CaCu2O4 (I41/a) was studied in r2SCAN+U+rVV10, where its ρ_calc equals 5.08 g/cm³.
Cs6 Pd23 Rh1 Te12 (Cm) was studied in r²SCAN, where its ρ_calc equals 7.61 g/cm³, its energy above the convex hull of competing phases equals 35 meV per atom and its electronic DOS g(EF) equals 0.52 per eV per atom.
Within r2SCAN+rVV10, Pb1 S3 Sc4 (I4/mmm) is found to have a ρ_calc of 5.06 g/cm³, an energy above the convex hull of competing phases of 133 meV per atom, an atomization energy per atom of 5.29 eV atom⁻¹ and an electronic DOS g(EF) of 0.39 per eV per atom.
Within r²SCAN, Ga1 Ni3 (Pm-3m) is found to have a ρ_calc of 9.21 g/cm³, an energy above the convex hull of competing phases of -23 meV per atom, an atomization energy per atom of 4.48 eV atom⁻¹ and an electronic DOS g(EF) of 0.52 per eV per atom.
Ag1 Au1 Pd1 Zr1 (Pmn2_1) was studied in r²SCAN, where its ρ_calc equals 11.96 g/cm³, its energy above the convex hull of competing phases equals 90 meV per atom, its atomization energy per atom equals 4.53 eV atom⁻¹ and its electronic DOS g(EF) equals 0.53 per eV per atom.
Mo3 Ti2 (R-3m) was studied in r²SCAN, where its ρ_calc equals 8.09 g/cm³, its energy above the convex hull of competing phases equals -4 meV per atom, its atomization energy per atom equals 5.38 eV atom⁻¹ and its electronic DOS g(EF) equals 0.93 per eV per atom.
Ga1 In1 Se3 (R3m) was studied in r2SCAN+rVV10, where its ρ_calc equals 5.55 g/cm³, its energy above the convex hull of competing phases equals 20 meV per atom and its atomization energy per atom equals 3.43 eV atom⁻¹.
Within r²SCAN, Be3 Cd1 Hg1 Se5 (C222_1) is found to have a ρ_calc of 5.73 g/cm³, an energy above the convex hull of competing phases of 51 meV per atom and an atomization energy per atom of 3.28 eV atom⁻¹.
Ir5 Nb1 Ta1 Zn2 (C2/m) was studied in r²SCAN, where its ρ_calc equals 17.05 g/cm³, its energy above the convex hull of competing phases equals 84 meV per atom, its atomization energy per atom equals 6.41 eV atom⁻¹ and its electronic DOS g(EF) equals 0.35 per eV per atom.
Within r2SCANh, O48 Sb31 Tl1 (P1) is found to have a ρ_calc of 5.76 g/cm³ and an energy above the convex hull of competing phases of 41 meV per atom.
Au3 Mg2 O6 Ta1 (C2/m) was studied in r²SCAN, where its ρ_calc equals 9.85 g/cm³ and its atomization energy per atom equals 5.15 eV atom⁻¹.
Ge (Cmmm) was studied in r2SCAN+rVV10, where its ρ_calc equals 5.28 g/cm³, its atomization energy per atom equals 3.98 eV atom⁻¹ and its electronic DOS g(EF) equals 0.081 per eV per atom. Measurements on Ge (diamond, Fd-3m) find a density of 5.3267 g/cm³ (300 K) and a cohesive energy of 3.9 eV per atom.
Within optB86b-vdW, Al1 Cl3 Li1 Nb2 Se4 (R3) is found to have a ρ_calc of 4.06 g/cm³, an energy above the convex hull of competing phases of 31 meV per atom and an electronic DOS g(EF) of 0.27 per eV per atom.
Within r²SCAN, Ti2V2AlC3 MAX phase is found to have a ρ_calc of 4.89 g/cm³, an energy above the convex hull of competing phases of -5 meV per atom, an atomization energy per atom of 6.44 eV atom⁻¹ and an electronic DOS g(EF) of 0.32 per eV per atom.
KTaO3 (Pm-3m) was studied in r²SCAN, where its ρ_calc equals 7.01 g/cm³ and its atomization energy per atom equals 6.39 eV atom⁻¹. Experiment gives it a density of 7.012 g/cm³ (cubic perovskite).
N5 Sc2 Ti2 Zr1 (R3m) (non-spin-polarized) was studied in r²SCAN, where its ρ_calc equals 5.39 g/cm³, its atomization energy per atom equals 6.73 eV atom⁻¹ and its electronic DOS g(EF) equals 0.321 per eV per atom.
Within r2SCAN+U, Co1 O10 Ta1 Ti3 (P-1) is found to have a ρ_calc of 5.13 g/cm³.
Cu5 Li1 O12 Pt6 (P2/m) was studied in r²SCAN, where its ρ_calc equals 9.98 g/cm³, its energy above the convex hull of competing phases equals 23 meV per atom, its atomization energy per atom equals 4.47 eV atom⁻¹ and its electronic DOS g(EF) equals 0.35 per eV per atom.
C3 Ta2 Zr1 (P-3m1) was studied in r²SCAN, where its ρ_calc equals 11.59 g/cm³, its energy above the convex hull of competing phases equals 0 meV per atom, its atomization energy per atom equals 8.24 eV atom⁻¹ and its electronic DOS g(EF) equals 0.27 per eV per atom.
Within r²SCAN, Ag1 Sc1 Te6 Ti1 Zr1 (P312) is found to have a ρ_calc of 6.04 g/cm³, an energy above the convex hull of competing phases of 25 meV per atom, an atomization energy per atom of 4.00 eV atom⁻¹ and an electronic DOS g(EF) of 0.16 per eV per atom.
Within r2SCAN+U+rVV10, Ni3Mo4O15 (Cc) is found to have a ρ_calc of 5.66 g/cm³.
Within r2SCAN+rVV10, O26 Re2 Te5 Zn4 (R-3) is found to have a ρ_calc of 6.20 g/cm³ and an atomization energy per atom of 4.28 eV atom⁻¹.
Hf1 Ni1 Pd1 (P4/nmm) was studied in r²SCAN, where its ρ_calc equals 12.34 g/cm³, its energy above the convex hull of competing phases equals 85 meV per atom, its atomization energy per atom equals 5.62 eV atom⁻¹ and its electronic DOS g(EF) equals 0.67 per eV per atom.
Mg2CuSi (P63/mmc) was studied in optB88-vdW, where its ρ_calc equals 3.19 g/cm³, its energy above the convex hull of competing phases equals 182 meV per atom and its electronic DOS g(EF) equals 0.31 per eV per atom.
Cs3KGe11Si12 (Pm-3n) was studied in r2SCAN+rVV10, where its ρ_calc equals 4.38 g/cm³, its atomization energy per atom equals 3.95 eV atom⁻¹ and its electronic DOS g(EF) equals 0.352 per eV per atom.
Within r²SCAN, F7 La1 Ti1 (P2_1) is found to have a ρ_calc of 3.75 g/cm³, an energy above the convex hull of competing phases of 5 meV per atom and an atomization energy per atom of 5.68 eV atom⁻¹.
Within r2SCAN+rVV10, Cd4Te2SeS (R3m) is found to have a ρ_calc of 5.56 g/cm³, an energy above the convex hull of competing phases of 36 meV per atom and an atomization energy per atom of 2.60 eV atom⁻¹.
B2S3 (C2/m) was studied in optB86b-vdW, where its ρ_calc equals 2.17 g/cm³. When B2S3 (monoclinic, P21/c) is measured, the density is 1.93 g/cm³.
Cu2BeSiTe4 (I-42m) was studied in r²SCAN, where its ρ_calc equals 5.58 g/cm³, its energy above the convex hull of competing phases equals 34 meV per atom and its atomization energy per atom equals 3.35 eV atom⁻¹.
Within r²SCAN, Al1 O4 Ta1 (I4_1md) is found to have a ρ_calc of 7.30 g/cm³, an energy above the convex hull of competing phases of 42 meV per atom and an atomization energy per atom of 6.96 eV atom⁻¹. When Al1 O4 Ta1 (alumotantite, Pbcn) is measured, the density is 7.47 g/cm³.
Within r²SCAN, Na1 S4 Ta1 W1 (Pmmn) is found to have a ρ_calc of 6.25 g/cm³, an energy above the convex hull of competing phases of -19 meV per atom and an atomization energy per atom of 5.32 eV atom⁻¹.
C3 Ga1 N1 Si3 (C222_1) was studied in r²SCAN, where its ρ_calc equals 4.03 g/cm³ and its atomization energy per atom equals 5.94 eV atom⁻¹.